First-principles data

Q: What does r2SCAN+D3(BJ) give for a neutral Sᵢ center in PtTiNb₂S₈ in P3m1 (supercell size: 36 atoms)?
A: The density of states N(E) averaged over approximately EF ± 0.4 eV is 0.360 states/eV per atom.

Q: What does rVV10 give for UAu2 in P6/mmm (remark: not the ground state)?
A: The net magnetization is 0.8 μ_B/atom.

Task: estimate the SOGGA result for a neutral V_{Ga} center (site 2 of 3) in InGa₃Al₃N₇ in R3m (supercell size: 42 atoms) (remark: doubtful: the moment doesn't fit the electron count, so bands are partly filled on this k-mesh).
Answer: total spin magnetic moment of the cell 2.02 μB and maximum local spin moment 0.487 μB

Task: estimate the DFT-PBEsol result for a Zr_{Y} center in YScPt in P31m (site fraction 1/9).
Answer: density of states N(E) averaged over approximately EF ± 0.4 eV 0.961 states/eV per atom